r²SCAN+rVV10 run on CdSnS2 (P4/nmm, tetragonal), under 2 GPa finished: atomic volume = 22.4 Å3/atom
LDA run on HfVPtSe6 (P3m1, trigonal) finished: net magnetization = 0.13 μ_B/atom
GLLB-SC run on Cd3HgS2Se2 (Pm, monoclinic) finished: conduction-band effective mass = 0.09 m_0
PBEsol run on KLaTi2O6 (Amm2, orthorhombic) finished: mass density = 5.197 g/cc, average nearest-neighbor distance = 2.085 Å, unit-cell parameter a = 7.813 Å, b lattice parameter = 5.499 Å, unit cell dimension c = 5.498 Å, average of the 6 shortest interatomic distances from the Ti site = 1.955 Å